First-principles data

A Cl atom (bonded to N of the surface) of reacted Cl2 (split into Cl (on N) and Cl (on Ga)) on bare GaN(10-10) surface (surface concentration Γ = 1.01 nm⁻²) was studied in PBEsol ΔSCF on r²SCAN+rVV10 geometries (remark: its lab check passed, but had no case like this; other products may be lower; less sure, as electrons probably drifted into a level that the hole pulls down), where its BE(Cl 2p3/2) relative to E_vac of the surface prior to adsorption (single-line experimental calibration) equals 205.11 eV. Within r²SCAN ΔSCF on r²SCAN+rVV10 geometries, a surface Cl atom (bonded to H and Hf; donating an H bond to Cl; 0.9 Å above the adsorbate-free surface's top heavy atom) beside reacted HF (split into F (on Hf) and H (on Cl)) on monoclinic HfO2(-111) chlorinated to 2.3 terminal and 6.9 bridging Cl per nm² (surface concentration Γ = 0.76 nm⁻²) (remark: its lab check passed, but had no case like this; other products may be lower) is found to have a BE(Cl 2p3/2) relative to E_vac of the surface prior to adsorption (single-line experimental calibration) of 205.70 eV. A Cl atom (bonded to Hf; accepting 2 H bonds from N; one of 4 alike) of intact adsorbed HfCl4 on TiN(111) with a complete NH monolayer at the would-be N positions (surface concentration Γ = 1.08 nm⁻²) was studied in RPBE ΔSCF on r²SCAN+rVV10 geometries (remark: its lab check passed, but had no case like this; an idealized termination), where its Cl 2p3/2 core-level binding energy relative to EF (calibrated against one experimental peak) equals 198.03 eV.